{"compound": "IrRu2", "space_group": "#63", "method": "r²SCAN", "ε″ (interband, 3 eV)": 31, "ε″ (interband, 5 eV)": 8.6}
{"compound": "Mg4Pt5Sn6", "space_group": "R3m", "method": "r²SCAN", "colour parameter L*": 82, "CIE 1976 a* coordinate": 2, "CIE b*": 26, "C*": 26}
{"compound": "AuPd5Mg4", "space_group": "#123", "method": "r²SCAN", "PDOS(E_F) of palladium 4d orbitals per eV per atom of Pd": 0.16, "PDOS(E_F) of gold 5d orbitals per eV per atom of Au": 0.070}
{"compound": "W3AlO8", "space_group": "#2", "method": "HSE06", "calculated bandgap [eV]": 0.84}